Simulation summary

rev-vdW-DF2 run on CH2OH on Pt(111) finished: minimum adsorbate–surface C–Pt distance = 2.09 Å, C–H bond length in the adsorbate = 1.10 Å, C–O bond length in the adsorbate = 1.38 Å, O–H bond length in the adsorbate = 0.98 Å